| compound | space group | case | functional | result |
|---|---|---|---|---|
| intermetallic LaAu₂ZnGa | F222, no. 22 | - | MACE-MPA-0 (machine-learned potential) | bulk modulus K 80 GPa |
| BeHg3S4 | I-42m | (100) surface, 14.0 Å film | r2SCAN | conduction band minimum below the vacuum level 5.69 eV |